Calculations on Sn on Al's site in wurtzite AlN (space group P63mc) (in its lowest form at each charge) with DD-r²SCAN (remark: not checked against measurements) yield a lowest principal value of the elastic dipole (positive if it expands the crystal) (charge +1, Fermi level at the valence band top) of 6.7 eV, a middle principal value of the elastic dipole (positive if it expands the crystal) (charge +1, Fermi level at the valence band top) of 6.7 eV and a highest principal value of the elastic dipole (positive if it expands the crystal) (charge +1, Fermi level at the valence band top) of 16.1 eV.
Calculations on a substitutional W atom in ruthenium (Ru) with GGA-PBEsol (remark: this method missed its lab check) yield a lowest principal value of the elastic dipole (positive if it expands the crystal) of 4.7 eV, a middle principal value of the elastic dipole (positive if it expands the crystal) of 4.7 eV and a highest principal value of the elastic dipole (positive if it expands the crystal) of 5.8 eV.
Calculations on the Ni–vacancy pair in bcc tantalum (at the global minimum of its migration energy profile) with RPBE (remark: the same calculation in PBEsol missed its lab check) yield a lowest principal value of the elastic dipole (positive if it expands the crystal) of -18.4 eV, a middle principal value of the elastic dipole (positive if it expands the crystal) of -18.4 eV and a highest principal value of the elastic dipole (positive if it expands the crystal) of -17.9 eV.
With RPBE, we obtain for S at the Si position in tetragonal molybdenum disilicide (remark: not checked against measurements) a lowest principal value of the elastic dipole (positive if it expands the crystal) of -0.5 eV, a middle principal value of the elastic dipole (positive if it expands the crystal) of 2.2 eV and a highest principal value of the elastic dipole (positive if it expands the crystal) of 2.2 eV.
Calculations on interstitial O in cubic Y2O3 (space group Ia-3) (in its lowest form at each charge) with HSE (remark: the supercell may bias an open shell's anisotropy; not checked against measurements) yield a lowest principal value of the elastic dipole (positive if it expands the crystal) (charge +1, Fermi level at the valence band top) of 4.3 eV, a middle principal value of the elastic dipole (positive if it expands the crystal) (charge +1, Fermi level at the valence band top) of 7.9 eV and a highest principal value of the elastic dipole (positive if it expands the crystal) (charge +1, Fermi level at the valence band top) of 13.1 eV.
With DD-r²SCAN, we obtain for a complex of C at the Si position and F at the O position in alpha-quartz silica (energetically preferred configuration in each charge state) (remark: depends on the cell's size; not checked against measurements) a lowest principal value of the elastic dipole (positive if it expands the crystal) (charge -1, Fermi level at the valence band top) of -17.8 eV, a middle principal value of the elastic dipole (positive if it expands the crystal) (charge -1, Fermi level at the valence band top) of -6.6 eV and a highest principal value of the elastic dipole (positive if it expands the crystal) (charge -1, Fermi level at the valence band top) of 1.6 eV.
Calculations on Co at the B position in c-boron nitride (energetically preferred configuration in each charge state) with HSE (remark: the spin is unsure; not checked against measurements) yield a lowest principal value of the elastic dipole (positive if it expands the crystal) (charge 0) of 14.9 eV, a middle principal value of the elastic dipole (positive if it expands the crystal) (charge 0) of 24.5 eV and a highest principal value of the elastic dipole (positive if it expands the crystal) (charge 0) of 24.5 eV.
With r²SCAN, we obtain for Cr at the In position in cubic indium oxide (energetically preferred configuration in each charge state) (remark: the supercell may bias an open shell's anisotropy; not checked against measurements) a lowest principal value of the elastic dipole (positive if it expands the crystal) (charge +2, Fermi level at the valence band top) of -8.2 eV, a middle principal value of the elastic dipole (positive if it expands the crystal) (charge +2, Fermi level at the valence band top) of -7.8 eV and a highest principal value of the elastic dipole (positive if it expands the crystal) (charge +2, Fermi level at the valence band top) of -5.7 eV.
With r²SCAN, we obtain for Mn on Si's site in beta-Si3N4 (space group P63/m) (in its lowest form at each charge) (remark: the supercell may bias an open shell's anisotropy; not checked against measurements) a lowest principal value of the elastic dipole (positive if it expands the crystal) (charge -2, Fermi level at the valence band top) of 13.5 eV, a middle principal value of the elastic dipole (positive if it expands the crystal) (charge -2, Fermi level at the valence band top) of 20.5 eV and a highest principal value of the elastic dipole (positive if it expands the crystal) (charge -2, Fermi level at the valence band top) of 21.5 eV.
With HSE, we obtain for a complex of Ga at the Hf position and an O vacancy defect in ordered Hf0.5Zr0.5O2 (space group Pc) (ordered alloy, lowest-energy configuration for each charge state) (remark: not checked against measurements) a lowest principal value of the elastic dipole (positive if it expands the crystal) (charge +1, Fermi level at the valence band top) of -8.1 eV, a middle principal value of the elastic dipole (positive if it expands the crystal) (charge +1, Fermi level at the valence band top) of -3.8 eV and a highest principal value of the elastic dipole (positive if it expands the crystal) (charge +1, Fermi level at the valence band top) of -1.2 eV.
Calculations on B on In's site next to a vacancy of In in zinc-blende InP (space group F-43m) (in the lowest form on its migration path) with GGA-PBEsol (remark: the same calculation in r2SCAN missed its lab check) yield a lowest principal value of the elastic dipole (positive if it expands the crystal) (charge -3, Fermi level at the valence band top) of -26.9 eV, a middle principal value of the elastic dipole (positive if it expands the crystal) (charge -3, Fermi level at the valence band top) of -26.2 eV and a highest principal value of the elastic dipole (positive if it expands the crystal) (charge -3, Fermi level at the valence band top) of -22.0 eV.
With DD-r²SCAN, we obtain for Al on Zn's site next to N on O's site in InGaZnO4 (space group P2/m) (with its cations ordered, in its lowest form at each charge) (remark: the supercell may bias an open shell's anisotropy; not checked against measurements) a lowest principal value of the elastic dipole (positive if it expands the crystal) (charge +1, Fermi level at the valence band top) of -4.4 eV, a middle principal value of the elastic dipole (positive if it expands the crystal) (charge +1, Fermi level at the valence band top) of -3.3 eV and a highest principal value of the elastic dipole (positive if it expands the crystal) (charge +1, Fermi level at the valence band top) of 3.2 eV.
With DD-r²SCAN, we obtain for a complex of a substitutional Al atom and a substitutional In atom in silicon (Si) (energetically preferred configuration in each charge state) a lowest principal value of the elastic dipole (positive if it expands the crystal) (charge 0) of 0.8 eV, a middle principal value of the elastic dipole (positive if it expands the crystal) (charge 0) of 15.5 eV and a highest principal value of the elastic dipole (positive if it expands the crystal) (charge 0) of 15.5 eV.
Calculations on P on Si's site next to a vacancy of O in HfSiO4 (space group I41/amd) (in its lowest form at each charge) with r²SCAN (remark: not checked against measurements) yield a lowest principal value of the elastic dipole (positive if it expands the crystal) (charge -1, Fermi level at the valence band top) of 1.0 eV, a middle principal value of the elastic dipole (positive if it expands the crystal) (charge -1, Fermi level at the valence band top) of 1.5 eV and a highest principal value of the elastic dipole (positive if it expands the crystal) (charge -1, Fermi level at the valence band top) of 4.3 eV.
With HSE, we obtain for a vacancy of O next to a vacancy of O in HfO2 (space group Pca21) (in its lowest form at each charge) (remark: not checked against measurements) a lowest principal value of the elastic dipole (positive if it expands the crystal) (charge 0) of -9.4 eV, a middle principal value of the elastic dipole (positive if it expands the crystal) (charge 0) of -4.4 eV and a highest principal value of the elastic dipole (positive if it expands the crystal) (charge 0) of -3.2 eV.
Calculations on a complex of P at the C position and P at the Si position in 4H-silicon carbide (space group P63mc) (energetically preferred configuration in each charge state) with HSE (remark: not checked against measurements) yield a lowest principal value of the elastic dipole (positive if it expands the crystal) (charge 0) of 13.3 eV, a middle principal value of the elastic dipole (positive if it expands the crystal) (charge 0) of 14.4 eV and a highest principal value of the elastic dipole (positive if it expands the crystal) (charge 0) of 19.8 eV.
With GGA-PBEsol, we obtain for a N interstitial in corundum (alumina) (at the global minimum of its migration energy profile) (remark: not checked against measurements) a lowest principal value of the elastic dipole (positive if it expands the crystal) (charge -3, Fermi level at the valence band top) of 5.0 eV, a middle principal value of the elastic dipole (positive if it expands the crystal) (charge -3, Fermi level at the valence band top) of 32.0 eV and a highest principal value of the elastic dipole (positive if it expands the crystal) (charge -3, Fermi level at the valence band top) of 37.1 eV.
Calculations on a Ge interstitial in baddeleyite (zirconia) (at the global minimum of its migration energy profile) with GGA-PBEsol (remark: a rival form or path lies close; not checked against measurements) yield a lowest principal value of the elastic dipole (positive if it expands the crystal) (charge +4, Fermi level at the valence band top) of 0.3 eV, a middle principal value of the elastic dipole (positive if it expands the crystal) (charge +4, Fermi level at the valence band top) of 11.5 eV and a highest principal value of the elastic dipole (positive if it expands the crystal) (charge +4, Fermi level at the valence band top) of 25.1 eV.
With DD-r²SCAN, we obtain for a complex of Ge at the Ga position and an O self-interstitial in β-gallium oxide (space group C2/m) (energetically preferred configuration in each charge state) (remark: not checked against measurements) a lowest principal value of the elastic dipole (positive if it expands the crystal) (charge +1, Fermi level at the valence band top) of 2.2 eV, a middle principal value of the elastic dipole (positive if it expands the crystal) (charge +1, Fermi level at the valence band top) of 8.7 eV and a highest principal value of the elastic dipole (positive if it expands the crystal) (charge +1, Fermi level at the valence band top) of 16.4 eV.
Calculations on a complex of F at the O position and antisite O on the N sublattice in sinoite (disilicon dinitride oxide) (energetically preferred configuration in each charge state) with DD-r²SCAN (remark: the pair may not be bound; not checked against measurements) yield a lowest principal value of the elastic dipole (positive if it expands the crystal) (charge +2, Fermi level at the valence band top) of -11.0 eV, a middle principal value of the elastic dipole (positive if it expands the crystal) (charge +2, Fermi level at the valence band top) of -5.0 eV and a highest principal value of the elastic dipole (positive if it expands the crystal) (charge +2, Fermi level at the valence band top) of -1.6 eV.
With HSE, we obtain for As on C's site next to O on C's site in C (space group Fd-3m) (in its lowest form at each charge) a lowest principal value of the elastic dipole (positive if it expands the crystal) (charge +1, Fermi level at the valence band top) of 8.3 eV, a middle principal value of the elastic dipole (positive if it expands the crystal) (charge +1, Fermi level at the valence band top) of 33.8 eV and a highest principal value of the elastic dipole (positive if it expands the crystal) (charge +1, Fermi level at the valence band top) of 65.3 eV.
Calculations on a complex of P at the N position and a N self-interstitial in gallium nitride (GaN) (energetically preferred configuration in each charge state) with r²SCAN (remark: not checked against measurements) yield a lowest principal value of the elastic dipole (positive if it expands the crystal) (charge -1, Fermi level at the valence band top) of 26.6 eV, a middle principal value of the elastic dipole (positive if it expands the crystal) (charge -1, Fermi level at the valence band top) of 28.1 eV and a highest principal value of the elastic dipole (positive if it expands the crystal) (charge -1, Fermi level at the valence band top) of 29.2 eV.
With GGA-PBEsol, we obtain for Al on Ni's site next to a vacancy of Ni in MnP-type NiSi (space group Pnma) (in the lowest form on its migration path) (remark: a rival form or path lies close; not checked against measurements) a lowest principal value of the elastic dipole (positive if it expands the crystal) of -0.1 eV, a middle principal value of the elastic dipole (positive if it expands the crystal) of 2.4 eV and a highest principal value of the elastic dipole (positive if it expands the crystal) of 4.9 eV.
Calculations on a Co interstitial in hexagonal lanthanum oxide (at the global minimum of its migration energy profile) with GGA-PBEsol (remark: a rival form or path lies close; the supercell may bias an open shell's anisotropy; not checked against measurements) yield a lowest principal value of the elastic dipole (positive if it expands the crystal) (charge 0) of 13.3 eV, a middle principal value of the elastic dipole (positive if it expands the crystal) (charge 0) of 15.2 eV and a highest principal value of the elastic dipole (positive if it expands the crystal) (charge 0) of 20.3 eV.